| crystal | case | functional | remark | reaction energy without zero-point or thermal corrections [eV] | ΔG_rxn (200 °C, each gas at 1 bar) [eV] | ΔG_rxn (300 °C, each gas at 1 bar) [eV] | ΔG_rxn (400 °C, each gas at 1 bar) [eV] |
|---|---|---|---|---|---|---|---|
| reaction Zr(CH3O)(MeCp)2(CH3)(g) + 2 SiHCl3(g) + H2(g) → ZrSi2(s) + MeCpH(g) + cyclo[C(CH2)CHCHCHCH](g) + 1/2 C2H4(g) + HCHO(g) + 6 HCl(g) | MeCpH: 1-methylcyclopentadiene | optB88-vdW//rev-vdW-DF2 | this method missed its lab check, putting depositions too far uphill | 9.58 | 5.41 | 4.63 | 3.86 |
| the reaction Cu(hfac)2(g) → Cu(s) + 11/2 C(s) + 5/2 CF4(g) + 2 CO2(g) + 2 HF(g) | hfac: hexafluoroacetylacetonate | rev-vdW-DF2 | this method missed its lab check, putting depositions too far uphill | -4.89 | -8.80 | -9.55 | -10.29 |
| reaction HfCp2Cl2(g) + 22/7 SiH2I2(g) → HfSi(s) + 10/7 CpH(g) + SiI4(g) + 10/7 C2H4(g) + 8/7 SiI2(g) + 2 HCl(g) | - | RPBE//rev-vdW-DF2 | this method missed its lab check, putting depositions too far uphill | 4.21 | 2.32 | 1.91 | 1.51 |
| reaction Ni(CH2CHCH2)Cp(g) + 21/2 O2(g) → Ni(s) + 8 CO2(g) + 5 H2O(g) | - | r2SCAN+rVV10//rev-vdW-DF2 | this method missed its lab check, putting depositions too far uphill | -44.48 | -44.83 | -44.98 | -45.13 |
| the reaction TiCpCl3(g) + 7 SiH3Cl(g) → TiSi2(s) + 5 SiCl2(g) + 5/2 C2H2(g) + 21/2 H2(g) | - | r2SCAN+rVV10//rev-vdW-DF2 | this method missed its lab check, putting depositions too far uphill | 14.63 | 7.56 | 6.26 | 4.94 |
| the reaction 4 HfCpCl3(g) + 4 SiH2I2(g) → HfSi2(s) + 3 HfCl4(g) + 2 SiI4(g) + 10 C2H2(g) + 4 H2(g) | - | optB88-vdW//rev-vdW-DF2 | this method missed its lab check, putting depositions too far uphill | 24.26 | 15.44 | 13.83 | 12.21 |
| reaction 2/7 Mo5Si3(s) + Si2H6(g) → 10/7 MoSi2(s) + 3 H2(g) | - | rev-vdW-DF2 | not checked against measurements | -1.66 | -2.59 | -2.76 | -2.93 |
| reaction 23/2 NiAl(s) + Ni(iPr-amd)2(g) → 5/2 Ni5Al3(s) + 4 AlN(s) + 15/2 C(s) + 17/2 CH4(g) | iPr-amd: N,N'-diisopropylacetamidinate | RPBE//rev-vdW-DF2 | this method missed its lab check, putting depositions too far uphill | -11.65 | -16.52 | -17.37 | -18.20 |
| reaction 2 Ni(Me-amd)2(g) + 11/2 [AlH(CH3)2]2(g) → Ni2Al3(s) + 2 Al(Me-amd)(CH3)2(g) + 6 Al(CH3)3(g) + 2 CH3NC(CH3)NCH2(g) + 13/2 H2(g) | Me-amd: N,N'-dimethylacetamidinate | optB88-vdW//rev-vdW-DF2 | this method missed its lab check, putting depositions too far uphill | -1.16 | -7.80 | -9.04 | -10.28 |
| reaction CoCp2(g) + 10 O2(g) → Co(s) + 10 CO2(g) + 5 H2(g) | - | optB88-vdW//rev-vdW-DF2 | this method missed its lab check, putting depositions too far uphill | -41.33 | -43.76 | -44.16 | -44.58 |
| net deposition reaction ZrBr₄ (g) + 7 Al(CH₃)₃ (g) -> ZrAl₃ (s) + 4 Al(CH₃)₂Br (g) + 13 CH₃ (g) | - | optB88-vdW//rev-vdW-DF2 | this method missed its lab check, putting depositions too far uphill | 22.21 | 15.46 | 14.27 | 13.10 |
| reaction MoH2Cp2(g) + 2 SiH4(g) → MoSi2(s) + CpH(g) + 3/2 C2H4(g) + C2H2(g) + 3 H2(g) | - | rev-vdW-DF2 | this method missed its lab check, putting depositions too far uphill | 0.43 | -1.90 | -2.39 | -2.89 |